With PBEsol, we obtain for Cu2CdSiSe4 (I-42m) a K_0 of 70 GPa. With SCAN, we obtain for trigonal Ta2TiGe3C6 (P3m1, No. 156) (remark: doubtful: it includes the strain energy of another functional's geometry) an E_form of 0.22 eV/atom.